{"compound": "OH-terminated α-cristobalite SiO₂(101), 4.9 single SiOH/nm²", "system": "reaction O-V(NEtMe)3* → O-VH(NEtMe)2* + MeN=CHMe (β-hydride elimination; following O-H* + V(NEtMe)4 → O-V(NEtMe)3* + HNEtMe; the grafted V is bonded to one O of the surface), 1.63 nm² cell", "method": "r²SCAN+rVV10", "zero-point correction to the activation barrier [eV]": -0.13, "ZPE contribution to the reaction energy, taken to the separated products [eV]": -0.22}